{"formula": "NaBa2O6At", "sg": "Fm-3m", "case": "-3.6% uniaxial strain along [001], other dimensions held", "xc": "GGA-PBEsol", "energy relative to the unstrained cell [meV/atom]": 11.46, "uniaxial stress, positive in tension [GPa]": -6.808}